At the optB88-vdW//rev-vdW-DF2 level, the surface reaction SiH₃N(CH₃)₂* → SiH₂N(CH₃)₂* + H* on the silicon-terminated (111) face of C54-phase TiSi₂ at an initial C₆H₆ coverage of 1.7 per nm² (1.82 nm² surface supercell) (remark: the same calculation in rev-vdW-DF2 missed its lab check on clean surfaces' barriers; the clean surface's cell may differ in width) shows a coverage-induced shift of the transition-state energy from its clean-surface value, both relative to the gas phase of -0.07 eV.
At the r²SCAN on r²SCAN+rVV10 geometries level, an unsupported 6-cation-layer HfO₂ (101) slab cleaved from the tetragonal P42/nmc phase (indexed on a 3.6 × 3.6 × 5.2 Å cell, with 2 H2O taken up on each face, doped with 1 Ti for Hf per 45 Å² cell, dopants in the outermost cation layer at the face with the lower vacuum level before doping) (remark: not checked against measurements; includes the doped film's leaving its phase) shows an E_sol (from rutile TiO₂, releasing m-HfO₂) of -0.488 eV per Ti.
At the r²SCAN+rVV10 level, the removal of one surface atom as ZrF4(g) on hydroxyl-terminated monoclinic ZrO₂(001) with 7.5 bridging OH/nm², loaded with 3.7 HF/nm² (surface unit cell of 1.07 nm²) (remark: not checked against measurements; an upper bound) shows an E_rem, lowest value among the sites found, any ligands sourced from the surface of 5.93 eV.
At the rev-vdW-DF2 level, the reaction Al(CH3CH(CH2)CH3)2(MeCp)* → Al(CH3CH(CH2)CH3)2* + (MeCp)* on Al-terminated D023-ZrAl3(110) (remark: this method missed its lab check) shows an energy barrier for the surface reaction from the adsorbed initial state of 0.18 eV and a transition-state energy referenced to the vapor-phase reactant of -1.17 eV.
At the PBE0-D3(BJ)/SMD//B3LYP-D4 level, the aqueous cleavage of the B-N bond of B(NH2)(OH)-NHB(NH2)2 (a cluster model of boron nitride) by water (helped by H3PO4) (3 further explicit waters, etchant at 1 mol/L, associative path) (remark: this method missed its lab check; no saddle was found, so a constrained structure stands in for it) shows a Gibbs free energy change at 25 °C from the separated reactants to transition state 1 (B-O bond-forming step) of 27.1 kJ mol⁻¹.
According to r²SCAN, Mg at the Σ5 (210)[001] symmetric tilt grain boundary in bcc W (substituting on the most compressed W site, one solute atom per 0.90 nm²) (remark: this method missed its lab check) has a segregation energy ΔE_seg from a bulk W substitutional site (negative if bound) of -0.22 eV.
At the B2GP-PLYP-D3(BJ)//ωB97X-D3(BJ) level, the gas-phase dissociative electron attachment e⁻ + YCp2(SiH3) → YCp2 + SiH3⁻ (remark: not checked against measurements) shows a thermochemical onset at 0 K of 1.62 eV.
According to HSE06, oxygen-vacancy–sulfur complex near the interface of an amorphous SiO₂ film on amorphous InGaZnO₄ (within non-crystalline InGaZnO₄, 3.3 Å from interface no. 1) (remark: one site in one model) has a net spin magnetic moment in charge state 0 of 0.00 μ_B, a shortest interatomic distance from the S atom to a bonded neighbour, Ga, charge state 0 of 2.230 Å and an IAO partial charge on S (charge state 0) of -0.60 e.
According to HSE06, the B–S complex (B_C–S_C) in 4H-silicon carbide (P6₃mc) (ground-state structure at each charge state q) (remark: a charge isn't stable at this strain; not checked against measurements) has an ε(0/-1) − E_VBM at -2% biaxial (001) strain of 2.995 eV.
According to LDA on PBEsol geometries, Ru₆₅Ti₃₅ in the amorphous state (liquid-quenched) (remark: one sample is partly crystalline; a learned potential made the glass) has a density of states at the Fermi level of 0.90 states/(eV atom).
At the harmonic transition-state theory on r²SCAN+rVV10//rev-vdW-DF2 level, dissociation of adsorbed Rh(hfac)(CO)₂ into adsorbed Rh(CF₃C(O)CC(CF₃)O)(CO)₂ and adsorbed H on Rh(211) carrying 5.6 preadsorbed O atoms per nm² (1.78 nm² cell, hfac: hexafluoroacetylacetonate) (remark: the same calculation in rev-vdW-DF2 missed its lab check on clean surfaces' barriers; the slab's lower magnetic state isn't used; may be too fast, as any rise to the separated fragments isn't counted) shows a log10 k_f(200 °C) in s⁻¹ of -0.2, a log10 k_f(300 °C) in s⁻¹ of 2.1, a log10 k_f(400 °C) in s⁻¹ of 3.8 and a log10 of the probability of reaction per impinging gas molecule at 300 °C, provided the layer does not block it of 0.0.
According to HSE06 on r²SCAN+rVV10 geometries, a free-standing (101) slab of polar orthorhombic (Pca21) HfO₂ with 8 cation layers (polar along c, each face carrying 1 NH in place of 1 O per 36 Å²) (remark: not checked against measurements; includes the effect of the field from its faces' net charge; the bare film is only metastable; it may have no barrier to the lower form; only metastable) has a ΔE_rxn of the bare slab with NH₃, evolving H₂O, per O exchanged for NH (negative if exothermic) of 0.876 eV.
At the rev-vdW-DF2 level, the reaction Ir(MeCp)(chd)* → Ir(MeCp)* + chd* on Ir(211) precovered with 5.5 H per nm² (1.82 nm² cell, chd: 1,3-cyclohexadiene) (remark: this method missed its lab check on clean surfaces' barriers) shows a transition-state energy referenced to the vapor-phase reactant of -3.21 eV.
According to LAK on r²SCAN geometries, cubic BN (F-43m) doped with Si on 1.56% of the B sites (1.3×10²¹ cm⁻³) (without spin-orbit coupling, periodic arrangement of neutral dopant atoms, undoped bulk r2SCAN cell dimensions) (remark: not checked against measurements) has a dopant-induced VB edge shift (host-core reference) of -0.047 eV, a remaining spectral weight at the top of the valence band of 99 %, a Si contribution to the valence band maximum of 0.2 %, a CBM energy of the doped crystal relative to the pristine CBM, after alignment at the host cores of -0.192 eV, a Bloch spectral weight of the CB edge of 98 % and a Si contribution to the conduction band minimum of 6.3 %.
According to r²SCAN, Zn₂SnO₄ (P₄₁₂₂) with Hf replacing 6.25% of the Zn atoms, i.e. 1.5×10²¹ Hf atoms per cm³ (neutral dopants periodically arranged on sites of symmetry 2 with 6-fold oxygen coordination, undoped lattice constants from r2SCAN, SOC omitted) (remark: the same calculation in HSE06 missed its lab check; another form is close in energy, and other methods may prefer it) has a calculated E_g(doped) − E_g(undoped), taken between host-like band edges of 0.001 eV.
At the GGA-PBEsol level, the solute element Pt at the (111)-oriented free surface of Cu (copper) (Fm3̄m) (stepped (557) surface, unreconstructed, close-packed {100}-faceted steps, 12.4 Å terraces, atomic Pt adsorbed at hcp terrace sites 7.6 Å apart parallel to the step) (remark: not checked against measurements; on a coarse k-mesh) shows an energy relative to the most stable adatom site on the terrace of 0.09 eV.
At the HSE06-D3(BJ)//r²SCAN+rVV10 level, the reaction Ti(NH3)* + 4 F* → Ti vacancy + TiF4(NH3)(g) at a top Ti atom (originally bonded to 4 O and 2 F) on fluorinated anatase TiO₂(101) carrying 10.3 F/nm² (surface unit cell of 1.16 nm²) (remark: not checked against measurements) shows an E_des(etch product) of 3.45 eV.
According to HSE06 ΔSCF on r²SCAN geometries, the Ga–Ga complex (Ga_Al–Ga_Al) in 2H-aluminum nitride (charge 0, atom: N with 2 Al at 1.87 Å and 2 Ga at 1.94 to 1.95 Å, 1.9 Å from the defect) (remark: such values missed their lab check) has a binding-energy shift of the N 1s photoemission peak from its position in the defect-free material of 0.11 eV.
According to r²SCAN with semicore states, a Ga atom (bonded to 5 O at 1.95 to 2.04 Å) in amorphous ternary oxide containing indium and gallium in a mole ratio of 3 to 1 (undefected host, quenched structure no. 5) (remark: such values missed their lab check; a learned potential made the glass) has a ⁷¹Ga C_Q of 17.0 MHz.
At the LAK on r²SCAN geometries level, an O atom (bonded to 3 In at 2.00 to 2.22 Å) in In₂O₃ (amorphous) (undefected host, quenched structure no. 7) (remark: such values missed their lab check; a learned potential made the glass; the sign means little, as η is near 1) shows a ¹⁷O NMR quadrupolar coupling parameter C_Q of 4.50 MHz.
According to r²SCAN molecular dynamics, one impact of a neutral 5 eV F atom on clean TiN(100) (incident along the normal, aimed at a point 0.1 Å from the highest Ti atom, on a line that passes 0.10 Å from Ti 0.2 Å below the top and 0.10 Å from N 2.2 Å below the top, slab at 0 K) (remark: one trajectory, not a mean) has a maximum depth d_max of F below the topmost host atom (negative above it) of -1.17 Å, a shortest distance reached between the projectile and any nitrogen atom of 2.42 Å and a shortest distance reached between the projectile and any titanium atom of 1.28 Å.
At the level of a mean-field microkinetic model on optB88-vdW//rev-vdW-DF2 (worse than guessing on published processes), thermal ALD of Co on Co(0001) from Co(tmeda)Cl₂, then B₂H₆ (doses: 10 Pa for 2 s then 100 Pa for 10 s, with 5 s purges, tmeda: tetramethylethylenediamine) (remark: this model missed its lab check; the model has no sink for the precursor's carbon, so any that stays limits growth; saturation is unsure, as dense layers rebuild the surface; self-limited growth, with solid C favoured; not yet steady) shows a net Co loading per cycle at T = 300 °C of 21 atoms/nm².
According to LDA, the noncentrosymmetric orthorhombic Pca2₁ polymorph of Hf₀.₅Zr₀.₅O₂ ((101) film, equibiaxial strain +3%, one SQS realization (Hf₁₆Zr₁₆O₆₄), lowest unconstrained path found for polarization switching in 32 f.u.) (remark: not checked against measurements; the path passes a structure below both polar states; its saddle is one of uniform reversal) has a ΔE_sw (switching barrier) of 10.6 meV per formula unit.
At the G₀W₀@r²SCAN + r²SCAN+rVV10 relaxation energies level, Re on the As site (Re_As) in α-arsenic triselenide (Wyckoff position 4e, coordinated by 3 Se at 2.43 Å on average) (remark: a lower state may be missing; spin-orbit coupling matters here, and is left out; less sure for a partly filled d or f shell; a charge may not be stable; not converged with the cell's size; not checked against measurements) shows a (-1/-2) defect level above the top of the valence band of 2.06 eV.
At the r²SCAN+rVV10 level, the reaction O-AlMe2* + MeOH → O-AlMe(OMe)* + CH4 (co-reactant's ligand exchange; following O-H* + AlMe3 → O-AlMe2* + CH4; the grafted Al is bonded to one O and one OH of the surface) on α-cristobalite SiO₂(101) surface with 4.9 single silanol groups/nm² (1.63 nm² surface cell) shows an E_HOMO (slab, vs. vacuum, after reaction, any gas product removed) of -7.49 eV, a lowest unoccupied eigenvalue of the final-state slab (E_vac = 0, any gas-phase product removed) of -1.25 eV and a reaction-induced change in the cell's outward surface dipole, with any gaseous byproduct removed, relative to the surface before the step of 0.58 e Å.
According to r²SCAN on HSE06 geometries, the Fe–Mg complex (Fe_Ga–Mg_Ga) in wurtzite gallium nitride (charge -1, spin 5/2, about Cs symmetry, nucleus: N with 2 Ga at 1.91 Å, 1 Fe at 1.92 Å and 1 Mg at 2.04 Å, 1.92 Å from the atom with the most spin) (remark: in a test radical the isotropic part was over 25% off the all-electron value) has an isotropic ¹⁴N hfcc of 6.63 MHz and a ¹⁴N dipolar HFCC A_dip (A∥ = A_iso + 2A_dip) of 0.85 MHz.
At the HSE06 on r²SCAN geometries level, a hydroxyl's H at interstitial H (charge -1; with two electrons trapped on metals) in amorphous ternary oxide containing gallium and zinc in a mole ratio of 1 to 1 (remark: such values missed their lab check, which had only other elements; a learned potential made the glass; some sites may ionize in a larger cell; most sites include a lasting rearrangement of the glass) shows a site-averaged ²H quadrupolar coupling magnitude abs(C_Q) over 6 sites with the host O bonded to 2 Zn of 0.265 MHz and a site-averaged ²H quadrupolar coupling magnitude abs(C_Q) over 6 sites with the host O bonded to 3 Zn of 0.207 MHz.
According to RPBE//r²SCAN+rVV10, the reaction Ni(DME)* + 2 Cl* → NiCl2(DME)(g) (DME = 1,2-dimethoxyethane) at the added Ni atom (originally bonded to 4 Cl) on NiCl₂(101̄4) with one added NiCl₂ unit (surface unit cell of 1.44 nm²) (remark: not checked against measurements) has an E_des(etch product) of -0.02 eV.
At the optB88-vdW//rev-vdW-DF2 level, Al(N(CH3)2)3 adsorbed on Al-terminated RuAl(100) precovered with 16.1 O per nm² (1.61 nm² surface supercell) (remark: the same calculation in rev-vdW-DF2 missed its lab check on clean surfaces; the surface itself rearranges; the layer rearranges into a lower form than its reference; may include a further rebuilding of the surface) shows an energy of adsorption (negative = exothermic) of -3.68 eV and an E_ads − E_ads(clean surface), positive if weaker of -0.63 eV.
At the r²SCAN-D4//ωB97X-D3(BJ) level, the gas-phase protolysis Pt(CH3)3Cp + HI → Pt(CH3)2CpI + CH4 (remark: the same calculation in ωB97M-V missed its lab check on activation energies) shows a relative enthalpy ΔH of the singlet TS in step 1 of 2 at 298 K (separated reactants as zero) of 74.0 kJ mol⁻¹.
At the HISS level, a Ru interstitial defect (Ruᵢ) in zinc-blende gallium arsenide (F4̄3m) (total spin moment of 1 μB in the +1 charge state and 2 μB in the 0 charge state) shows a configuration-coordinate difference ΔQ between the q = +1 and q = 0 equilibrium geometries of 2.83 amu^½ Å and a largest shift in atomic position between the relaxed +1 and 0 charge states of 0.09 Å.
At the r²SCAN ΔSCF on r²SCAN+rVV10 geometries level, a C atom (in C5H7O2; bonded to H and 2 C) of reacted acetylacetone (enol) (split into C5H7O2 (on La) and H (on O)) on hydroxylated hexagonal La₂O₃(0001) surface at a coverage of 10.0 OH nm⁻² (areal coverage of 0.83 per square nanometer) (remark: its lab check passed, but had no case like this; one of several forms of this termination; the surface is metastable, as it has a lower form; other products may be lower; a little less sure, as it converged slowly) shows a BE(C 1s) relative to E_vac of the surface prior to adsorption (single-line experimental calibration) of 288.15 eV.